Crystal & Space group & Case & experiment & Theory & Remark & Result \\
\hline
InAlS$_3$ (indium aluminum sulfide) & #148 & (10$\bar{1}$0) slab, film thickness 3.7 Å & - & HSE06@PBE & - & calculated band gap 2.97 eV \\
MnP-type PdGe(0 0 1) surface & #62 & film thickness 9.5 Å & - & PBEsol & doubtful: it includes the strain energy of another functional's geometry & surface energy 1.43 J/m2 \\
cubic ZrN(1 1 0) surface & - & film thickness 4.8 Å & - & WC & doubtful: it includes the strain energy of another functional's geometry & surface energy 2.97 J/m2 \\
Hf$_4$ZrN$_5$ (hafnium zirconium nitride) & #71 & (0 1 0) slab, film thickness 9.0 Å & - & optB88-vdW & - & density of states within about 0.2 eV of the Fermi level 0.434 states/eV per atom \\
SrSi$_2$ (strontium silicide) & #164 & (11$\bar{2}$0) slab, film thickness 7.9 Å & - & PBE & - & work function 3.48 eV \\
CrMnTe$_2$ (chromium manganese telluride) & #123 & (1 1 0) slab, film thickness 11.5 Å & - & PBE & - & work function 4.15 eV \\
Cd4SSeTe2 & R3m & neutral Se vacancy, 32-atom cell, from the pure elements & - & PW91 & doubtful: it includes the strain energy of another functional's geometry & formation energy 2.62 eV \\
NiH (nickel hydride) & #225 & (1 1 0) slab, film thickness 15.8 Å & - & revPBE & - & surface energy 1.59 J/m2 \\
2H-LiNbS$_2$(11$\bar{2}$0) surface & #194 & film thickness 6.7 Å & - & PBEsol & - & surface energy 1.68 J/m2 \\
W$_4$Se$_7$S & - & Sb dopant on a W site (next to 6 Se) in a sheet, x_Sb = 25% & - & HSE06 & doubtful & work function 4.89 eV \\
WZ GaAs(11$\bar{2}$0) surface & - & film thickness 6.0 Å & GaAs (F-43m): ionisation energy = 5.5 eV (sum of gap and electron affinity) & PBEsol & - & ionization potential 5.34 eV \\
B1 HfN & - & neutral vacant N site, supercell size: 32 atoms & - & PBE & - & density of states within about 0.4 eV of the Fermi level 0.320 states/eV per atom \\